Calculated properties

V_O + 2 F near the a-HfO2/a-In2O3 interface, in the amorphous In2O3, 6.5 Å away from interface 1 by r2SCAN meta-GGA (remark: one site in one model; a lower structure may be missing; not checked against measurements) -> binding energy (positive if bound) relative to 2 separate atoms of interstitial F 5.8 Å into the amorphous In2O3, Fermi level at the VBM of amorphous In2O3 0.63 eV, binding energy of 2 F atoms relative to separate interstitials 5.8 Å into amorphous In2O3 (positive if bound), Fermi level in the middle of the amorphous In2O3 band gap 2.15 eV, interstitial-F binding energy (positive if bound) relative to 2 separate F_i 5.8 Å into amorphous In2O3, Fermi energy at the a-In2O3 CBM 2.15 eV